Computed values

Y₂ScIn₃Se₆ (yttrium scandium indium selenide) [C2/m, No. 12]
functional: HSE06
volume: 28 Å³/atom

RbLaS2 [R-3m]
functional: LDA
lowest optical phonon at the zone centre (negative if imaginary): 75.82 cm⁻¹

ZrNb₂ReS₈ (zirconium niobium rhenium sulfide) [P3m1, No. 156]
functional: HSE06+D3(BJ)
density of states within about 0.4 eV of the Fermi level: 0.309 states/eV per atom
spin polarisation near the Fermi level: -33.93 %
largest spin moment on one atom: 0.528 μB

Al₃P₂As [P4̄m2, No. 115]
functional: r2SCAN
remark: doubtful
mean electron mass: 0.34 m_e

CsIrTe₂ (cesium iridium telluride) [R3̄m, No. 166], +0.75% strain applied along the [0001] axis
functional: r²SCAN+D3(BJ)-ATM
volume: 31 Å³/atom

Ag₃TaTe₄ (silver tantalum telluride) [P4̄3m, No. 215]
functional: CAM-B3LYP
computed band gap: 4.5 eV

YLu2TaO7 [Cmcm]
functional: r2SCAN
computed band gap: 3.8 eV

IrSb (iridium antimonide) [P6₃/mmc, No. 194], +2.4% strain applied along the [11̄00] axis
functional: HSE06
volume: 19 Å³/atom

In₄PN₃ [Cm, No. 8]
functional: HSE06
volume: 18 Å³/atom

Fr4ZnSb2 [R-3m]
functional: HISS+SOC
lowest optical phonon at the zone centre (negative if imaginary): 18.19 cm⁻¹

In₂SnTe₅ (indium tin telluride) [P1, No. 1]
functional: PBEsol
remark: doubtful
mean electronic relative permittivity: 16.34
long-wavelength refractive index (mean over directions): 4.043

Sr2IrNiO6 [I4/m]
functional: SevenNet-0 (machine-learned potential)
lowest optical phonon at the zone centre (negative if imaginary): -32.17 cm⁻¹

Na₂SrSbF [P4/mmm, No. 123]
functional: PBEsol
shear modulus (Hill average): 27.31 GPa
Young's modulus (Hill average): 65.67 GPa
elastic constant C11: 75.17 GPa
elastic constant C12: 21.72 GPa
elastic constant C13: 15.28 GPa

tetragonal CHN
functional: r²SCAN+D3(BJ)
remark: without LO-TO splitting
top optical phonon: 3204 cm-1

HgZn₅Te₆ (mercury zinc telluride) [P3m1, No. 156]
functional: PET-MAD-S 1.6+D3(BJ) (machine-learned potential)
bulk modulus: 48 GPa

YGaO₃ (yttrium gallium oxide) [R32, No. 155]
functional: r²SCAN+D3(BJ)-ATM
remark: without LO-TO splitting
top optical phonon: 655 cm-1